First-principles data

ωB97X-D3(BJ) run on pre-reactive complex for gas-phase ligand exchange between SiH₂I₂ and Al(C₂H₅)₃ to form SiHI₂CH₂CH₃ and AlH(C₂H₅)₂, singlet state finished: entropy difference ΔS vs. free reactants (298 K, 1 bar) = -177.2 J/(mol K), length of the additional I-Al bond between the two reactants = 2.90 Å, Mayer bond index of the additional I–Al bond joining the two reactants = 0.30, Hirshfeld charge of the first reactant fragment = 0.26 e